sinoite (Si2N2O), nearest-neighbor B_Si–F_O pair, charge -1, spin 1/2, about C1 symmetry, nucleus: O with 2 Si at 1.61 to 1.63 Å, 4.08 Å from the atom with the most spin / HSE06 (remark: this charge is never the stable one) / principal ¹⁷O hyperfine value (smallest in size): -11.2 MHz / principal ¹⁷O hyperfine value (middle in size): -11.3 MHz / principal ¹⁷O hyperfine value (largest in size): -13.2 MHz / core-polarization part of the isotropic ¹⁷O hyperfine coupling: 0.20 MHz
the reaction RhF6* + Si* → RhF5* + SiF* on Rh(111) precovered with 9.9 Si per nm², 1.01 nm² cell / harmonic transition-state theory on optB88-vdW//rev-vdW-DF2 (remark: the same calculation in rev-vdW-DF2 missed its lab check on clean surfaces' barriers; an adsorbed state may be short-lived; it may split as it lands; the surface itself rearranges; only an estimate, as no saddle converged; may be too fast, as any rise to the separated fragments isn't counted) / log10 of the forward rate constant in s⁻¹ (200 °C, per site at unit coverages): 5.9 / log10 of the forward rate constant in s⁻¹ (300 °C, per site at unit coverages): 7.0 / log10 of the forward rate constant in s⁻¹ (400 °C, per site at unit coverages): 7.9
RhF6* dissociation to RhF5* and F* on the Al/Rh-terminated RhAl(110) surface at a preadsorbed C2H5 coverage of 4.0 nm⁻², surface cell area 1.01 nm² / RPBE//rev-vdW-DF2 (remark: the layer rearranges into a higher form than its reference, and a lower one may exist; any barrier to entering the layer is left out; the top lies below the separated reactants or products) / energy of the transition state relative to the gas-phase reactant: -4.74 eV
hexagonal La2O3 [P-3m1], nearest-neighbor Zr_La–H_i pair, charge 0, C1 but nearly Cs symmetry, local vibrational mode: the 2nd highest of 5 / RPBE at r²SCAN's lattice (remark: the structure may be metastable in r2SCAN) / harmonic wavenumber (70-site cell, one k-point): 911 cm-1
dissociation of adsorbed Hf(NH3)Cl2 into adsorbed Hf(NH3)Cl and Cl on the Hf/N-terminated HfN(100) surface / rev-vdW-DF2 (remark: this method missed its lab check) / activation barrier from the adsorbed reactant: 0.93 eV
rhombohedral InGaZnO4 (R3m) with Pb substituting for 11.1% of the In (1.4×10²¹ dopants per cm³), crystal with separate Ga and Zn layers, neutral dopants in a periodic supercell, undoped r2SCAN lattice parameters, without SOC / HSE06 on r²SCAN geometries (remark: not checked against measurements) / mean energy of the minority-spin Pb s level in the conduction band (above the valence band edge): 3.15 eV / bottom of the minority-spin Pb s level in the conduction band (above the valence band edge): 3.01 eV / top of the minority-spin Pb s level in the conduction band (above the valence band edge): 3.29 eV / filling of the minority-spin Pb s level in the conduction band: 0.0 % / share on Pb of the minority-spin Pb s level in the conduction band: 34 %
α-cristobalite SiO2(101) slab with 4.9 single Si–OH groups per square nanometer of surface, reaction O-Zr(NMe2)3* + N2H4 → O-Zr(NMe2)2(NHNH2)* + HNMe2 (co-reactant's ligand exchange; following O-H* + Zr(NMe2)4 → O-Zr(NMe2)3* + HNMe2; the grafted Zr is bonded to one O and one OH of the surface), 1.63 nm² supercell / rev-vdW-DF2//r²SCAN+rVV10 (remark: not checked against measurements; the starting surface has a lower form) / adsorption energy before reaction (negative if bound): -0.86 eV / reaction energy (from the separated reactants to the separated products, at the best site found): -0.42 eV
amorphous Ga-Zn mixed oxide with a molar Ga-to-Zn ratio of 5:1, O atom (bonded to 3 Ga; 2.72 Å from the defect) at interstitial H (charge +1; as a hydroxyl; nearest metals Ga at 2.3 Å, Ga at 2.4 Å, Ga at 2.7 Å, Ga at 2.9 Å and Ga at 3.1 Å) / LAK on r²SCAN geometries (remark: such values missed their lab check; a learned potential made the glass) / quadrupole coupling C_Q of ¹⁷O: 4.35 MHz